First-principles data

## Pa2Br8F in Immm
r2SCAN+rVV10 results
E_form: -1.80 eV per atom

## CrTlBr3 in Pm-3m
r2SCAN+U+rVV10 results
unscreened Drude plasma energy: 2.44 eV
lowest plasmon frequency: 1.43 eV
transparency window width above the plasmon energy: 2.49 eV
absorptance averaged over the solar spectrum in the opaque limit: 76 %
luminous transmittance T_lum for a 10 nm thin film: 96 %
average interband contribution to Im(ε) in the 800–2500 nm range: 3.7

## Al2Ni2Si in P-3m1
r2SCAN results
real dielectric function ε1(633 nm): 6.3
imaginary part of the dielectric constant at a wavelength of 633 nm: 16

## scandium iodide in R-3
r2SCAN+rVV10 results
rigidity modulus: 9.7 GPa
Young's modulus: 23.7 GPa
Poisson's ratio ν: 0.23
ρ: 4.66 g cm⁻³
bulk modulus under hydrostatic loading: 14.0 GPa
universal elastic anisotropy index: 0.91
lab value: density = 4.65 g/cm³

## Ga9Rh2Sr in P6/mmm
r2SCAN results
rigidity modulus: 44.4 GPa
Young's modulus: 113 GPa
Poisson's ratio ν: 0.27
ρ: 6.90 g cm⁻³
bulk modulus under hydrostatic loading: 81.0 GPa
universal elastic anisotropy index: 0.18

## W2FeLi2O8 in P-1
r2SCAN+U results
effective mass of holes in a direction inclined at 11° to [01−1]: 26 m0

## UCaNa2Te4 in P2/m
r2SCAN+rVV10 results
avg. Bader vol. (Na): 10.2 Å3
avg. Bader vol. (Ca): 14.6 Å3
avg. Bader vol. (U): 23.0 Å3
avg. Bader vol. (Te): 49.3 Å3

## ReCe3N6 in Cmc2_1
r2SCAN results
bulk resistivity times mean free path along the axis where the product is largest: 361 ×10⁻¹⁶ Ω m²
transport spin polarisation: 100 %